First-principles data

| Formula | Space group | Theory | Result |
|---|---|---|---|
| Fr2LiNbS4 | P-1, no. 2 | r²SCAN+rVV10 | Nb quadrupolar coupling constant CQ (absolute value) 19.0 MHz; highest-frequency Nb NQR line 3.04 MHz |
| MgPd4Au | Cmmm, no. 65 | r2SCAN meta-GGA | absorption cross section per particle volume (C_abs/V) for a small sphere immersed in water, 400 to 700 nm 20 μm²/μm³; absorption cross section per particle volume (C_abs/V) for a small sphere immersed in water, 700 to 1350 nm 4.4 μm²/μm³ |